Calculated properties

Task: estimate the r2SCAN result for the (110) surface plane of BaAuSi in P2_13.
Answer: surface energy γ 0.69 J m-2

Q: What does r2SCAN give for Ti3C2N in Immm?
A: The elastic shear modulus is 214 GPa and the E-modulus is 511 GPa.

Task: estimate the r2SCAN result for the (110) surface plane of SrLaZnRuO6 in F-43m.
Answer: surface energy γ 1.10 J m-2

Task: estimate the r2SCAN result for Zr4N3 in R-3m (remark: the magnetic order is undecided).
Answer: site magnetic moment (max.) 0.11 μ_B, saturation magnetisation μ_0M_s 0.08 T, absolute spin polarisation at the Fermi level 14 % and energy gain of the FM state over the most stable alternative spin configuration 3 meV per magnetic atom

Task: estimate the r2SCAN result for K3Tl3Bi2 in Cmcm.
Answer: elastic shear modulus 6 GPa and E-modulus 15 GPa

Q: What does PBEsol give for Ni5Rh4 in I4/mmm?
A: The calculated density is 10.91 g/cm^3, the signed distance to the hull of all other phases (positive above) is 49 meV/atom and the DOS(EF) is 1.65 per eV per atom.

Q: What does vdW-DF3-opt2 give for 4Hc-tantalum(IV) selenide?
A: The calculated E_gap is 0.00 eV.
When TaSe2 (phase not stated) is measured, the band gap is 0 eV (a metal, no gap).

Q: What does r2SCAN+rVV10 with the gap of HSE06, with independent particles give for chalcopyrite ZnSnAs2 in I-42d?
A: The optical constant k of the film at 193 nm is 2.56, the optical constant n of the film at a wavelength of 193 nm is 1.42 and the film thickness required to reach an optical density of 3 at 193 nm is 42 nm.

Q: What does r2SCAN give for the (001) surface of MgPt7Ge2 in I4/mmm?
A: The surface energy γ is 1.40 J m-2.

Task: estimate the r2SCAN result for Ti2O(PO4)2 in C2/m.
Answer: elastic shear modulus 57 GPa and E-modulus 142 GPa

Q: What does anisotropic Eliashberg theory in PBEsol give for Sn4SbTe3 in I4/mmm?
A: The anisotropic Eliashberg Tc is 1.5 K.

Task: estimate the r2SCAN result for CaMgPd in Pnma.
Answer: lowest principal value of ρe-ph at 300 K from r2SCAN with any correction for spin-orbit interaction 8.49 micro-ohm cm